Calculated properties

Compound; Space group; Method; Volume [Å³/atom]
NiScRhO5; P-1; r2SCAN+U; 10.9